Compound	Symmetry	Theory	Remark	Result
Mg4CdTe5	P3m1	r²SCAN and r²SCAN+rVV10	signs depend on the cell's orientation	ionic part of the EO coefficient r33 -0.56 pm/V; ionic part of the EO coefficient r13 -0.10 pm/V; ionic part of the EO coefficient r51 -0.01 pm/V; ionic part of the EO coefficient r22 0.23 pm/V
rhombohedral Mg3Ga2S6	R3	r2SCAN	signs depend on the cell's orientation	ionic part of the EO coefficient r11 -0.39 pm/V; ionic part of the EO coefficient r13 0.13 pm/V; ionic part of the EO coefficient r51 -0.03 pm/V; ionic part of the EO coefficient r33 0.24 pm/V; ionic part of the EO coefficient r41 0.13 pm/V; ionic part of the EO coefficient r22 -0.09 pm/V
monoclinic ordered PbZr0.75Ti0.25O3	Pm	r2SCAN	signs depend on the cell's orientation	ionic part of the EO coefficient r33 14.6 pm/V; ionic part of the EO coefficient r62 -9.99 pm/V; ionic part of the EO coefficient r21 -5.98 pm/V; ionic part of the EO coefficient r53 -5.98 pm/V; ionic part of the EO coefficient r11 -5.11 pm/V; ionic part of the EO coefficient r42 3.16 pm/V
triclinic ordered Hf0.25Zr0.75O2	P1	r2SCAN	signs depend on the cell's orientation	ionic part of the EO coefficient r32 7.58 pm/V; ionic part of the EO coefficient r22 -6.35 pm/V; ionic part of the EO coefficient r12 2.24 pm/V; ionic part of the EO coefficient r43 1.21 pm/V; ionic part of the EO coefficient r61 0.83 pm/V; ionic part of the EO coefficient r33 -0.30 pm/V
orthorhombic AgCu2PS4	Pmn2_1	r2SCAN	signs depend on the cell's orientation	ionic part of the EO coefficient r33 0.83 pm/V; ionic part of the EO coefficient r23 -0.90 pm/V; ionic part of the EO coefficient r42 -0.55 pm/V; ionic part of the EO coefficient r13 -0.56 pm/V; ionic part of the EO coefficient r51 -0.53 pm/V
trigonal BaMgO2	P3_121	r2SCAN	signs depend on the cell's orientation	ionic part of the EO coefficient r11 -2.76 pm/V; ionic part of the EO coefficient r41 -0.09 pm/V
orthorhombic Sr2CaP4	Fdd2	r²SCAN and r²SCAN+rVV10	signs depend on the cell's orientation	ionic part of the EO coefficient r51 0.66 pm/V; ionic part of the EO coefficient r13 0.34 pm/V; ionic part of the EO coefficient r23 -0.18 pm/V; ionic part of the EO coefficient r42 1.76 pm/V; ionic part of the EO coefficient r33 0.81 pm/V
orthorhombic ScAlTe3	Ama2	r²SCAN and r²SCAN+rVV10	signs depend on the cell's orientation	ionic part of the EO coefficient r33 1.00 pm/V; ionic part of the EO coefficient r23 -1.14 pm/V; ionic part of the EO coefficient r51 0.05 pm/V; ionic part of the EO coefficient r42 -0.25 pm/V; ionic part of the EO coefficient r13 0.88 pm/V